First-principles data

amorphous Ta88Ti12 oxide
functional: r²SCAN+rVV10
remark: a learned potential made the glass
density: 7.326 g/cm³
Young's modulus: 101 GPa
mean coordination of the cations: 5.68
mean bond length: 1.959 Å
formation energy: -3.05 eV/atom